First-principles data

r²SCAN+rVV10 predicts that m-phase Hf₀.₅Zr₀.₅O₂ (P21/c), uncompensated V_O site fraction 4.69% (0 GPa, Hf₁₆Zr₁₆O₆₁ quasirandom supercell, single configuration) (remark: not checked against measurements) has a Hill bulk modulus of 161 GPa and a Hill shear modulus of 95 GPa.
LDA predicts that Hf₀.₅Zr₀.₅O₂ with tungsten on 12.5% of its cation sites and charge-compensating vacancies on 6.25% of its cation sites, in the polar orthorhombic Pca2_1 phase (0 GPa, Zr₁₄Hf₁₂W₄O₆₄ quasirandom supercell, single configuration) (remark: not checked against measurements; uncertain, as one strain is very soft) has a Hill bulk modulus of 101 GPa and a Hill shear modulus of 44 GPa.
PBEsol predicts that polar orthorhombic HfO₂ (S.G. 29, Pca21), 4.69% O site vacancies, uncompensated (fully relaxed Hf₃₂O₆₁ supercell) (remark: not checked against measurements) has a Hill bulk modulus of 205 GPa and a Hill shear modulus of 109 GPa.
r²SCAN+rVV10 gives O-deficient, Fe-doped monoclinic ZrO₂ (P21/c), 18.8% of cation sites holding Fe and 4.69% of O sites empty for charge neutrality (0 GPa, Zr₂₆Fe₆O₆₁ quasirandom supercell, single configuration) (remark: not checked against measurements; an electronic state is unsure) a Hill bulk modulus of 177 GPa and a Hill shear modulus of 78 GPa.
r²SCAN+rVV10 gives ZrO₂:Y,Sc (P21/c monoclinic), Y on 3.12% and Sc on 3.12% of cation sites, compensating vacancies on 1.56% of O sites (0 GPa, Zr₃₀YScO₆₃ quasirandom supercell, single configuration) (remark: not checked against measurements) a Hill bulk modulus of 171 GPa and a Hill shear modulus of 90 GPa.
r2SCAN predicts that Pca2₁ Hf₀.₇₅Zr₀.₂₅O₂ with 12.5% Al on cation sites, compensated by vacancies on 3.12% of O sites (0 GPa, Hf₂₁Zr₇Al₄O₆₂ quasirandom supercell, single configuration) (remark: not checked against measurements; uncertain, as one strain is very soft) has a Hill bulk modulus of 160 GPa and a Hill shear modulus of 73 GPa.
r²SCAN+rVV10 gives Hf₀.₅Zr₀.₅O₂:Y,Sc (P21/c monoclinic), Y on 6.25% and Sc on 6.25% of cation sites, compensating vacancies on 3.12% of O sites (0 GPa, Hf₁₄Zr₁₄Y₂Sc₂O₆₂ quasirandom supercell, single configuration) (remark: not checked against measurements) a Hill bulk modulus of 202 GPa and a Hill shear modulus of 90 GPa.
r²SCAN+rVV10 gives polar orthorhombic (Pca21) ZrO2 with Be on 6.25% of the cation sites and compensating vacancies on 3.12% of the O sites (stress-free, one quasi-random Zr30Be2O62 cell) (remark: not checked against measurements) a Hill bulk modulus of 192 GPa and a Hill shear modulus of 93 GPa.
r2SCAN gives polar orthorhombic (Pca21) ZrO2 with La on 3.12% of the cation sites and Nb on 3.12% of the cation sites (stress-free, one quasi-random Zr30LaNbO64 cell) (remark: not checked against measurements) a Hill bulk modulus of 194 GPa and a Hill shear modulus of 101 GPa.
PBEsol predicts that polar orthorhombic (Pca21) Hf0.5Zr0.5O2 with Ce on 9.38% of the cation sites (stress-free, one quasi-random Zr15Hf14Ce3O64 cell) (remark: not checked against measurements) has a Hill bulk modulus of 211 GPa and a Hill shear modulus of 100 GPa.
r2SCAN predicts that HfO₂ (polar orthorhombic, No. 29) doped with Al and Nb on 3.12% and 3.12% of the cation sites respectively (0 GPa, Hf₃₀AlNbO₆₄ quasirandom supercell, single configuration) (remark: not checked against measurements) has a Hill bulk modulus of 208 GPa and a Hill shear modulus of 112 GPa.
HSE06 predicts that Pca2₁ ZrO₂ with 6.25% Y on cation sites and compensating vacancies on 1.56% of O sites, dopants filling adjacent cation planes perpendicular to the b axis in turn (fully relaxed Zr₃₀Y₂O₆₃ supercell) (remark: not checked against measurements) has a Hill bulk modulus of 200 GPa and a Hill shear modulus of 99 GPa.
LDA predicts that Pca21-phase Hf₀.₅Zr₀.₅O₂ doped with 3.12% La and 3.12% Gd (cation-site basis) and containing 1.56% compensating O vacancies (O-site basis) (0 GPa, Hf₁₅Zr₁₅LaGdO₆₃ quasirandom supercell, single configuration) (remark: not checked against measurements) has a Hill bulk modulus of 216 GPa and a Hill shear modulus of 105 GPa.
r²SCAN+rVV10 gives oxygen-deficient tetragonal ZrO₂ (P42/nmc), 3.12% of O sites vacant with no charge compensation (fully relaxed Zr₃₂O₆₂ supercell) (remark: not checked against measurements) a Hill bulk modulus of 194 GPa and a Hill shear modulus of 76 GPa.
r²SCAN+rVV10 predicts that Hf₀.₅Zr₀.₅O₂ in the monoclinic P21/c structure, Al content 6.25% of cation sites, oxygen-vacancy content 1.56% compensating and 3.12% uncompensated, per oxygen site (0 GPa, Hf₁₅Zr₁₅Al₂O₆₁ quasirandom supercell, single configuration) (remark: not checked against measurements) has a Hill bulk modulus of 156 GPa and a Hill shear modulus of 86 GPa.
r²SCAN+rVV10 gives Pca2₁ HfO₂ with 18.8% Fe on cation sites, compensated by vacancies on 4.69% of O sites (0 GPa, Hf₂₆Fe₆O₆₁ quasirandom supercell, single configuration) (remark: not checked against measurements) a Hill bulk modulus of 176 GPa and a Hill shear modulus of 86 GPa.
r²SCAN+rVV10 predicts that O-deficient, Cd-doped monoclinic HfO₂ (P21/c), 3.12% of cation sites holding Cd and 1.56% of O sites empty for charge neutrality (0 GPa, Hf₃₁CdO₆₃ quasirandom supercell, single configuration) (remark: not checked against measurements) has a Hill bulk modulus of 193 GPa and a Hill shear modulus of 99 GPa.
HSE06 gives Pca21-phase HfO₂ doped with 3.12% Al and 3.12% Gd (cation-site basis) and containing 1.56% compensating O vacancies (O-site basis) (0 GPa, Hf₃₀AlGdO₆₃ quasirandom supercell, single configuration) (remark: not checked against measurements) a Hill bulk modulus of 200 GPa and a Hill shear modulus of 104 GPa.
r²SCAN+rVV10 gives Pca2₁ Hf₀.₅Zr₀.₅O₂ with 18.8% Al on cation sites, compensated by vacancies on 4.69% of O sites (0 GPa, Hf₁₃Zr₁₃Al₆O₆₁ quasirandom supercell, single configuration) (remark: not checked against measurements) a Hill bulk modulus of 180 GPa and a Hill shear modulus of 90 GPa.
r²SCAN+rVV10 predicts that polar orthorhombic (space group No. 29) HfO₂ with Zr on 50% of cation sites, the dopants arranged to fill adjacent cation planes normal to c in turn (fully relaxed Hf₁₆Zr₁₆O₆₄ supercell) (remark: not checked against measurements) has a Hill bulk modulus of 221 GPa and a Hill shear modulus of 116 GPa.
HSE06 gives Pca21-phase Hf₀.₅Zr₀.₅O₂ doped with 3.12% Y and 3.12% Ga (cation-site basis) and containing 1.56% compensating O vacancies (O-site basis) (0 GPa, Hf₁₅Zr₁₅YGaO₆₃ quasirandom supercell, single configuration) (remark: not checked against measurements) a Hill bulk modulus of 206 GPa and a Hill shear modulus of 101 GPa.
r²SCAN+rVV10 gives monoclinic (P21/c) Hf0.5Zr0.5O2 with Be on 6.25% of the cation sites and compensating vacancies on 3.12% of the O sites (stress-free, one quasi-random Hf15Zr15Be2O62 cell) (remark: not checked against measurements) a Hill bulk modulus of 193 GPa and a Hill shear modulus of 88 GPa.
r²SCAN+rVV10 gives Ce-doped monoclinic HfO₂ (P21/c) with 9.38% of cation sites substituted (0 GPa, Hf₂₉Ce₃O₆₄ quasirandom supercell, single configuration) (remark: not checked against measurements) a Hill bulk modulus of 170 GPa and a Hill shear modulus of 91 GPa.
r²SCAN+rVV10 predicts that monoclinic (P21/c) ZrO₂ with Sc on 3.12% of cation sites and Cl on 1.56% of anion sites (0 GPa, Zr₃₁ScO₆₃Cl quasirandom supercell, single configuration) (remark: not checked against measurements) has a Hill bulk modulus of 169 GPa and a Hill shear modulus of 95 GPa.